Computed values

Al(CH3)Cp adsorbed on Al/Cu-terminated η2-CuAl(001) (axes b < c < a) | rev-vdW-DF2 (remark: this method missed its lab check) | formation energy (against Al(s), CH4(g) and H2(g)) 5.41 eV
ZrCl2 adsorbed on Al-terminated D023-ZrAl3(110) | rev-vdW-DF2 (remark: this method missed its lab check) | formation energy (against Zr(s), HCl(g) and H2(g)) -3.97 eV
N on O's site near the interface of amorphous Al2O3 on amorphous In3GaZn2O8, 6.9 Å into the amorphous In3GaZn2O8 from interface 1, at a site bonded to 1 Ga + 1 In + 2 Zn, Fermi level at the VBM of amorphous In3GaZn2O8, against N2 molecules and O2 molecules | r2SCAN (remark: one site in one model; not checked against measurements) | formation energy (charge 0) 4.47 eV | formation energy (charge -1) 4.83 eV
cyclo[C(CH)CCHCHCH] adsorbed on Si-terminated PtSi(011) (axes b < a < c) precovered with 15.8 Si per nm², lateral cell area: 1.58 nm² | RPBE//rev-vdW-DF2 (remark: the same calculation in rev-vdW-DF2 missed its lab check on clean surfaces; the surface itself rearranges; the search may have missed a lower arrangement of the layer) | formation energy (against CH4(g) and H2(g)) 8.43 eV | change in adsorption energy from the clean surface (positive if weaker) 0.56 eV
CH3C(O)2CHC(CH3)O_ads on iridium (100) | r2SCAN+rVV10//rev-vdW-DF2 (remark: the same calculation in rev-vdW-DF2 missed its lab check) | formation energy (against CH4(g), H2O(g) and H2(g)) 4.48 eV
atomic H adsorbed on Ru/Si-terminated CsCl-type RuSi(110) precovered with 6.2 CO per nm², lateral cell area: 0.97 nm² | r2SCAN+rVV10//rev-vdW-DF2 (remark: the same calculation in rev-vdW-DF2 missed its lab check on clean surfaces) | formation energy (against H2(g)) -0.30 eV | change in adsorption energy from the clean surface (positive if weaker) -0.02 eV
N-vacancy defect near the interface between Al2SiO5 and GaN(0001), 1.5 Å into the GaN from interface 1, the Ga face, (0001), of GaN against Al2SiO5, at a site bonded to 4 Ga, Fermi level at the VBM of GaN, against N2 molecules | HSE06 (remark: one site in one model; the defect moves or rebonds away from this site; includes a wider rearrangement of the stack; not converged with the cell's size; not checked against measurements) | formation energy (charge +3) -4.22 eV | formation energy (charge +2) -1.54 eV
[CH3][N]1[Si]2[N]([CH3])[C]12[CH3] adsorbed on Ni(111) | RPBE//rev-vdW-DF2 (remark: the same calculation in rev-vdW-DF2 missed its lab check) | formation energy (against CH4(g), NH3(g), SiH4(g) and H2(g)) 3.93 eV